Calculated properties

1. hafnium titanium vanadium nitride (Hf₂Ti₇VN₁₀) (Pm): DFT-r2SCAN incompressibility 278 GPa
2. cesium hafnium rhenium nitride (CsHfReN₄) (P3̄): r2SCAN+rVV10 incompressibility 36 GPa